r²SCAN run on BiCuO3 (space group Pnma), at 600 K finished: phonon thermal conductivity in the a direction inside one 100 nm grain = 1.6 W/m·K, b-axis κph within one 100 nm crystallite = 2.9 W/m·K, intragrain lattice thermal conductivity along c for a grain size of 100 nm = 1.4 W/m·K
r2SCAN+rVV10 run on SiTe2 (space group I-42d), 600 K finished: phonon thermal conductivity in the a direction inside one 100 nm grain = 1.2 W/m·K, b-axis κph within one 100 nm crystallite = 1.2 W/m·K, intragrain lattice thermal conductivity along c for a grain size of 100 nm = 1.4 W/m·K
r²SCAN run on CrN (space group P6_3/mmc), 300 K finished: phonon thermal conductivity in the a direction inside one 100 nm grain = 29 W/m·K, b-axis κph within one 100 nm crystallite = 29 W/m·K, intragrain lattice thermal conductivity along c for a grain size of 100 nm = 39 W/m·K
r²SCAN run on La2ReO5 (space group I4/m), 600 K finished: phonon thermal conductivity in the a direction inside one 100 nm grain = 2.3 W/m·K, b-axis κph within one 100 nm crystallite = 2.3 W/m·K, intragrain lattice thermal conductivity along c for a grain size of 100 nm = 2.5 W/m·K
r²SCAN run on BiCu2O2(PO4) (space group Pnma), at 600 K finished: phonon thermal conductivity in the a direction inside one 100 nm grain = 0.77 W/m·K, b-axis κph within one 100 nm crystallite = 2.3 W/m·K, intragrain lattice thermal conductivity along c for a grain size of 100 nm = 1.1 W/m·K
r2SCAN+U run on CaCoFeF6 (space group P42nm), at 300 K finished: phonon thermal conductivity in the a direction inside one 100 nm grain = 2.6 W/m·K, b-axis κph within one 100 nm crystallite = 2.6 W/m·K, intragrain lattice thermal conductivity along c for a grain size of 100 nm = 3.4 W/m·K
r2SCAN+U run on double perovskite Y2CoMnO6, 300 K finished: phonon thermal conductivity in the a direction inside one 100 nm grain = 4.2 W/m·K, b-axis κph within one 100 nm crystallite = 4.3 W/m·K, intragrain lattice thermal conductivity along c for a grain size of 100 nm = 4.4 W/m·K
r²SCAN run on MgHfO3 (space group R-3), 600 K finished: phonon thermal conductivity in the a direction inside one 100 nm grain = 3.1 W/m·K, b-axis κph within one 100 nm crystallite = 3.1 W/m·K, intragrain lattice thermal conductivity along c for a grain size of 100 nm = 2.8 W/m·K
r2SCAN+rVV10 run on AgCuIn2Te4 (space group I-4), 300 K finished: phonon thermal conductivity in the a direction inside one 100 nm grain = 1.6 W/m·K, b-axis κph within one 100 nm crystallite = 1.6 W/m·K, intragrain lattice thermal conductivity along c for a grain size of 100 nm = 1.4 W/m·K
r²SCAN run on LiNb3O8 (space group P21/c), at 300 K finished: phonon thermal conductivity in the a direction inside one 100 nm grain = 2.0 W/m·K, b-axis κph within one 100 nm crystallite = 2.8 W/m·K, intragrain lattice thermal conductivity along c for a grain size of 100 nm = 1.8 W/m·K
r²SCAN run on Ta2FePtSn2 (space group I-42d), 600 K finished: phonon thermal conductivity in the a direction inside one 100 nm grain = 3.6 W/m·K, b-axis κph within one 100 nm crystallite = 3.6 W/m·K, intragrain lattice thermal conductivity along c for a grain size of 100 nm = 3.2 W/m·K
r²SCAN run on MgTi2O5 (space group Cmcm), 600 K finished: phonon thermal conductivity in the a direction inside one 100 nm grain = 2.9 W/m·K, b-axis κph within one 100 nm crystallite = 1.9 W/m·K, intragrain lattice thermal conductivity along c for a grain size of 100 nm = 2.3 W/m·K
r2SCAN+rVV10 run on MnPt3O8 (space group R-3m), 300 K finished: phonon thermal conductivity in the a direction inside one 100 nm grain = 46 W/m·K, b-axis κph within one 100 nm crystallite = 46 W/m·K, intragrain lattice thermal conductivity along c for a grain size of 100 nm = 2.2 W/m·K
r²SCAN run on PtSO4 (space group P4_2/m), 600 K finished: phonon thermal conductivity in the a direction inside one 100 nm grain = 5.6 W/m·K, b-axis κph within one 100 nm crystallite = 5.6 W/m·K, intragrain lattice thermal conductivity along c for a grain size of 100 nm = 6.8 W/m·K
r²SCAN run on NaInO2 (space group R-3m), at 600 K finished: phonon thermal conductivity in the a direction inside one 100 nm grain = 5.2 W/m·K, b-axis κph within one 100 nm crystallite = 5.2 W/m·K, intragrain lattice thermal conductivity along c for a grain size of 100 nm = 1.9 W/m·K
r²SCAN run on KZn4Sb3O12 (space group R3), 600 K finished: phonon thermal conductivity in the a direction inside one 100 nm grain = 1.9 W/m·K, b-axis κph within one 100 nm crystallite = 1.9 W/m·K, intragrain lattice thermal conductivity along c for a grain size of 100 nm = 2.2 W/m·K
r²SCAN run on NiHf2S4 (space group Cm), at 300 K finished: phonon thermal conductivity in the a direction inside one 100 nm grain = 2.9 W/m·K, b-axis κph within one 100 nm crystallite = 6.0 W/m·K, intragrain lattice thermal conductivity along c for a grain size of 100 nm = 4.6 W/m·K
r2SCAN+rVV10 run on In2Te2Se (space group Cc), 300 K finished: phonon thermal conductivity in the a direction inside one 100 nm grain = 1.3 W/m·K, b-axis κph within one 100 nm crystallite = 0.90 W/m·K, intragrain lattice thermal conductivity along c for a grain size of 100 nm = 1.4 W/m·K
r²SCAN run on KCa12Si4O18(SO4)2F (space group R-3m), at 300 K finished: phonon thermal conductivity in the a direction inside one 100 nm grain = 1.8 W/m·K, b-axis κph within one 100 nm crystallite = 1.8 W/m·K, intragrain lattice thermal conductivity along c for a grain size of 100 nm = 1.2 W/m·K
r2SCAN+U run on NiSeO2 (space group P1), at 300 K finished: phonon thermal conductivity in the a direction inside one 100 nm grain = 2.5 W/m·K, b-axis κph within one 100 nm crystallite = 1.8 W/m·K, intragrain lattice thermal conductivity along c for a grain size of 100 nm = 2.7 W/m·K
r²SCAN run on AgBO2 (space group I-42d), at 300 K finished: phonon thermal conductivity in the a direction inside one 100 nm grain = 6.2 W/m·K, b-axis κph within one 100 nm crystallite = 6.2 W/m·K, intragrain lattice thermal conductivity along c for a grain size of 100 nm = 5.8 W/m·K
r2SCAN+U run on ZnMnCr2O6 (space group R3), 300 K finished: phonon thermal conductivity in the a direction inside one 100 nm grain = 7.2 W/m·K, b-axis κph within one 100 nm crystallite = 7.2 W/m·K, intragrain lattice thermal conductivity along c for a grain size of 100 nm = 6.4 W/m·K
r²SCAN run on MgMnSc4S8 (space group R3m), 300 K finished: phonon thermal conductivity in the a direction inside one 100 nm grain = 2.8 W/m·K, b-axis κph within one 100 nm crystallite = 2.8 W/m·K, intragrain lattice thermal conductivity along c for a grain size of 100 nm = 2.4 W/m·K
r²SCAN run on xenotime-type ScAsO4, 300 K finished: phonon thermal conductivity in the a direction inside one 100 nm grain = 6.8 W/m·K, b-axis κph within one 100 nm crystallite = 6.8 W/m·K, intragrain lattice thermal conductivity along c for a grain size of 100 nm = 8.2 W/m·K